Calculated properties

| crystal | functional | remark | Mo–N bond length in the adsorbate [Å] |
|---|---|---|---|
| Mo(HI)NI(ads) on β-Mo2N(001) (Mo/N-term.) | rev-vdW-DF2 | some starts fell apart, so it may be short-lived | 2.01 |